Simulation summary

When an O atom (bonded to O, and to N of the surface) of intact adsorbed O2 on bare GaN(10-10) (coverage 1.01 per nm²) is calculated with PBEsol ΔSCF on r2SCAN+rVV10 geometries (remark: not checked against measurements; less sure, as electrons probably drifted into a level that the hole pulls down), the core-level O 1s binding-energy shift (relative to O bonded to 2 H in gaseous H2O) is -1.73 eV.